DFT results

Formula & Space group & Theory & Bulk modulus [GPa] & expt. \\
\hline
rhombohedral In$_2$CS & R3m, rhombohedral & GGA-PBE & 65 & - \\
cubic In$_4$CdMgO$_8$ & F-43m, cubic & GGA-PBEsol & 140 & - \\
orthorhombic AlCuNi & Imm2, orthorhombic & PET-OMat-S (machine-learned potential) & 148 & - \\
Hf2SnS6 & C2/m & optB88-vdW & 38 & - \\
Ga6N5P & Cm & PET-OMat-S (machine-learned potential) & 137 & - \\
cubic W$_2$InLiO$_6$ & Fm-3m, cubic & PET-MAD-S 1.6 (machine-learned potential) & 219 & - \\
monoclinic ordered Ge$_{1.5}$Si$_{1.5}$N$_4$ & Cc, monoclinic & MACE-MPA-0+D3(BJ) (machine-learned potential) & 193 & - \\
HfPtSi2 & Pmn21 & GGA-PBEsol & 180 & - \\
monoclinic Mo$_2$Nb$_2$Se$_5$S & Pm, monoclinic & PET-OMat-S (machine-learned potential) & 59 & - \\
cubic ordered Cs$_{0.75}$Rb$_{0.25}$H & Pm-3m, cubic & GGA-PBEsol & 11 & - \\
In3GaSb4 & P-43m & WC & 45 & - \\
tetragonal ordered Ta$_{0.5}$Nb$_{0.5}$C & P4/mmm, tetragonal & PET-OMat-S (machine-learned potential) & 300 & - \\
orthorhombic PdIrSi$_2$ & Pmn2$_1$, orthorhombic & PET-OMAD-S (machine-learned potential) & 197 & - \\
orthorhombic Y$_2$CN$_3$Br & Cmmm, orthorhombic & MACE-MPA-0 (machine-learned potential) & 90 & - \\
cubic NaI & F-43m, cubic & GGA-PBE & 11 & NaI (Fm-3m): bulk modulus = 14.87 GPa (298 K, isothermal) \\
monoclinic SnCSi$_{10}$ & Cm, monoclinic & GGA-PBE & 88 & - \\
rhombohedral InSc$_2$GaO$_6$ & R3, rhombohedral & GGA-PBEsol & 185 & - \\
orthorhombic In$_2$Sr$_4$PN & Amm2, orthorhombic & GGA-PBE & 27 & - \\
monoclinic BiCs$_2$SbO$_4$ & C2, monoclinic & GGA-PBE & 19 & - \\
Ba3SnO5 & I4/mcm & MACE-MPA-0+D3(BJ) (machine-learned potential) & 66 & - \\
monoclinic Ti$_6$CN$_5$ & P2/m, monoclinic & SevenNet-l3i5 (machine-learned potential) & 285 & - \\
hexagonal ordered Hf$_{0.5}$Ti$_{0.5}$N & P-6m2, hexagonal & PET-OMAD-S (machine-learned potential) & 243 & - \\
rhombohedral AlInO$_3$ & R3c, rhombohedral & SevenNet-l3i5 (machine-learned potential) & 167 & - \\
orthorhombic ordered Ta$_{0.25}$Nb$_{0.75}$Al$_3$ & Pmmm, orthorhombic & SevenNet-l3i5 (machine-learned potential) & 133 & - \\